[r2SCAN molecular dynamics] initially bare W(110), then modified (added H: 1.2 per nm²), recoil ejection of W from the surface, kick along the outward normal to the W atom, which has 10 W-W and 1 W-H bonds to the surface and lies 1.10 Å below the highest atom, 0.85 nm² cell at 0 K, one trajectory after a recoil of 11.1 eV: restoring force F acting on the recoiling W atom at 164.27 fs = 1.12 eV/Å, restoring force F acting on the recoiling W atom at 211.48 fs = 0.54 eV/Å, restoring force F acting on the recoiling W atom at 267.52 fs = 0.24 eV/Å